First-principles data

| crystal | symmetry | system | theory | remark | result |
|---|---|---|---|---|---|
| CdV2Cl6 | No. 12 | titanium substitutional on vanadium (Ti_{V}), site fraction 1/6 | hybrid DFT (HSE06) | not the ground state; doubtful: it includes the strain energy of another functional's geometry | substitution energy 0.18 eV |
| CuCo3La2As4 | No. 115 | - | PBEsol+SOC | - | near-Fermi-level density of states (DOS, window half-width ≈ 0.4 eV) 0.638 states/eV per atom; maximum atom-resolved spin moment 0.904 μB; highest atom-resolved orbital moment mL in absolute value 0.130 μB |
| Al2Ir3Mn | No. 164 | (10-10) surface, 14.7 Å thick film | DFT (r2SCAN) | - | WF 4.75 eV |
| SnGaZn2Pd4 | No. 123 | cadmium substitutional on zinc (CdZn) (14-fold site), site fraction 1/8 | r2SCAN+rVV10 | - | near-Fermi-level density of states (DOS, window half-width ≈ 0.4 eV) 0.348 states/eV per atom |
| AuCoHf2 | No. 11 | - | MS-PBEl | - | theoretical band-gap energy 0.00 eV |
| KH4F5 | I41/a | Rb substituting for K, 1 in 4 | WC | - | theoretical maximum gap around the Fermi energy 7.585 eV; theoretical E_gap (HOMO-LUMO) 7.585 eV |
| Pb4Rb3CsBr12 | No. 229 | - | SCAN | doubtful: it includes the strain energy of another functional's geometry | E_f -1.51 eV/atom |
| La5NO2SeS3 | No. 8 | - | SevenNet-0 (machine-learned potential) | - | shear modulus (VRH average) 31.39 GPa; Hill-averaged Young's modulus 81.18 GPa; ω_max(Γ) of the simulation cell 472.2 cm⁻¹; energy of mixing ΔE_mix (reference states: La5NO2S4 and La5NO2Se4, both in space group C2/m) 6.778 meV per atom; Poisson's ratio (Hill) 0.293; longitudinal wave speed cL in a polycrystal 4.384 km s⁻¹ |
| Zn2PdBa | No. 63 | - | TM | - | near-Fermi-level density of states (DOS, window half-width ≈ 0.2 eV) 0.492 states/eV per atom |
| BaAgF6 | C2/m | - | DFT (r2SCAN) | - | unit-cell edge length a 6.637 angstrom; b 7.660 angstrom; unit-cell edge length c 4.817 angstrom; theoretical density 5.005 g/cc; mean nearest-neighbor separation 2.070 angstrom; lattice parameter β (conventional cell) 103.3 deg |
| TiMo | Pmmn | (100) surface, 11.1 Å film | HISS | doubtful: it includes the strain energy of another functional's geometry | surface energy σ 2.64 J/m² |
| ReSrO3 | No. 12 | antimony substitutional on rhenium (SbRe), site fraction 1/6 | DFT (r2SCAN) | - | theoretical maximum gap around the Fermi energy 0.791 eV; theoretical E_gap (HOMO-LUMO) 0.791 eV |
| periclase (magnesium oxide) | - | palladium substitutional on magnesium (PdMg), site fraction 1/27 | PBEsol+U | - | total magnetic moment per cell 2 μB; maximum atom-resolved spin moment 1.236 μB |
| Co2Sc5Te | No. 69 | vanadium substitutional on scandium (4-fold site), site fraction 1/20 | DFT (r2SCAN) | - | near-Fermi-level density of states (DOS, window half-width ≈ 0.4 eV) 0.851 states/eV per atom |
| MoRbCl6 | No. 166 | - | optPBE-vdW | - | magnetic moment 0.12 μB per atom |
| AsS2 | No. 5 | two-dimensional (2D) nanosheet, 3-layer-thick film | HSE06+D3 | - | electron effective mass 0.95 m0 |